compound	symmetry	case	functional	remark	IP [eV]
Mo2Se3Te	Pm	sheet, 1 layer	rVV10	doubtful	5.25